amorphous In-Ga mixed oxide with a molar In-to-Ga ratio of 1:5, Ga atom (neighbours O at 1.83, 1.85 and 1.87 Å; nearest metal Ga at 2.71 Å; 1.9 Å from the defect) with the most spin in its sphere at an O vacancy (charge +1; the missing O was bonded to 3 Ga; nearest metals Ga at 1.5 Å, Ga at 1.9 Å, Ga at 2.1 Å, Ga at 3.2 Å and Ga at 3.5 Å) | LAK on r2SCAN geometries (remark: a learned potential made the glass; this form is never the stable one in HSE06) | net s spin on the atom (in its PAW sphere) 0.118 electrons | net p spin on the atom (in its PAW sphere) 0.130 electrons | net d spin on the atom (in its PAW sphere) 0.002 electrons
amorphous multicomponent oxide with In, Ga and Zn cations in a mole ratio of 1:1:4, Zn atom (neighbours O at 1.91, 1.98, 2.29 and 2.30 Å; H at 1.78 Å; nearest metal Ga at 2.87 Å; 1.78 Å from the defect) at an O vacancy holding one H (charge 0; as H on metal; the missing O was bonded to 1 Ga and 2 Zn; nearest metals Ga at 1.8 Å, Zn at 1.9 Å, Zn at 2.1 Å, Zn at 3.2 Å and Zn at 3.2 Å) | r²SCAN (remark: a learned potential made the glass; this form is never the stable one in HSE06) | net s spin on the atom (in its PAW sphere) 0.003 electrons | net p spin on the atom (in its PAW sphere) 0.007 electrons | net d spin on the atom (in its PAW sphere) 0.006 electrons